First-principles data

Within r2SCAN+rVV10, a polar Pca2_1 Hf₀.₅Zr₀.₅O₂(001) slab between the (110) faces of two platinum electrodes shorted together (8 cation planes thick, ordered alloy, fcc Pt strained to fit the film, abrupt single-domain model, polarization counted from cubic fluorite, polarized from bottom to top, with one O vacancy in the outermost layer at the bottom interface, one per 79 Å², neutral cell, planes counted from the interface that the polarization points away from) (remark: not checked against measurements; the electrode is strained by up to 5.7%; an electrode reconstructed) is found to have a defect-induced band shift relative to the Fermi level in cation plane 7 of -0.02 eV and a defect-induced band shift relative to the Fermi level in cation plane 8 of -0.02 eV. (0001)-oriented wurtzite Al₀.₆₇Sc₀.₃₃N between shorted (111)-oriented aluminum electrodes (8 cation planes thick, ordered alloy with zigzag chains of the rarer cation, fcc Al strained to fit the film, abrupt single-domain model, polarized from bottom to top, with one N vacancy in the layer of cation plane 2 from the bottom, one per 55 Å², neutral cell, planes counted from the interface that the polarization points away from) was studied in r2SCAN+rVV10 (remark: not checked against measurements; an electrode reconstructed), where its defect-induced band shift relative to the Fermi level in cation plane 7 equals -0.05 eV and its defect-induced band shift relative to the Fermi level in cation plane 8 equals 0.00 eV.